{"compound": "titanium tantalum carbide Ti5TaC5", "space_group": "C2/m, #12", "method": "r2SCAN", "modulus of elasticity in shear [GPa]": 173, "elastic modulus (E) [GPa]": 418}
{"compound": "Er-Rh-Ga compound Er2RhGa3", "space_group": "Cm, #8", "method": "r²SCAN+rVV10", "modulus of elasticity in shear [GPa]": 47, "elastic modulus (E) [GPa]": 122}
{"compound": "lanthanum platinum oxide La2PtO4", "space_group": "Cmce, #64", "method": "r2SCAN", "modulus of elasticity in shear [GPa]": 30, "elastic modulus (E) [GPa]": 85}
{"compound": "strontium bismuth oxide Sr4BiO7", "space_group": "P2_1, #4", "method": "r²SCAN+rVV10", "modulus of elasticity in shear [GPa]": 42, "elastic modulus (E) [GPa]": 109}
{"compound": "neodymium nickel oxide NdNiO2", "space_group": "P4/mmm, #123", "method": "r2SCAN", "modulus of elasticity in shear [GPa]": 81, "elastic modulus (E) [GPa]": 211}
{"compound": "Y-Ag compound YAg2", "space_group": "I4/mmm, #139", "method": "r2SCAN", "modulus of elasticity in shear [GPa]": 32, "elastic modulus (E) [GPa]": 85}
{"compound": "ZrAsSe", "space_group": "P4/nmm", "method": "r2SCAN", "modulus of elasticity in shear [GPa]": 44, "elastic modulus (E) [GPa]": 116}
{"compound": "Ho2SiI2", "space_group": "R-3m, #166", "method": "r²SCAN+rVV10", "modulus of elasticity in shear [GPa]": 18, "elastic modulus (E) [GPa]": 44}
{"compound": "molybdenum rhodium boride Mo2RhB2", "space_group": "Pnnm, #58", "method": "r2SCAN", "modulus of elasticity in shear [GPa]": 156, "elastic modulus (E) [GPa]": 401}
{"compound": "nickel silicide Ni25Si9", "space_group": "P-3, #147", "method": "r2SCAN", "modulus of elasticity in shear [GPa]": 71, "elastic modulus (E) [GPa]": 192}
{"compound": "Pd-Au compound Pd4Au5", "space_group": "I4/mmm, #139", "method": "r2SCAN", "modulus of elasticity in shear [GPa]": 41, "elastic modulus (E) [GPa]": 113}
{"compound": "Ca-Pt-In compound CaPt4In6", "space_group": "P-6m2, #187", "method": "r2SCAN", "modulus of elasticity in shear [GPa]": 25, "elastic modulus (E) [GPa]": 71}
{"compound": "WO(SO4)2", "space_group": "P2_1/c, #14", "method": "r2SCAN", "modulus of elasticity in shear [GPa]": 7, "elastic modulus (E) [GPa]": 16}
{"compound": "hafnium copper germanide HfCuGe2", "space_group": "P4/nmm, #129", "method": "r2SCAN", "modulus of elasticity in shear [GPa]": 78, "elastic modulus (E) [GPa]": 195}
{"compound": "NaAlO2", "space_group": "Pna21", "method": "r2SCAN", "modulus of elasticity in shear [GPa]": 47, "elastic modulus (E) [GPa]": 119}
{"compound": "Mn-Co-Ga compound MnCo2Ga4", "space_group": "Immm, #71", "method": "r2SCAN", "modulus of elasticity in shear [GPa]": 64, "elastic modulus (E) [GPa]": 164}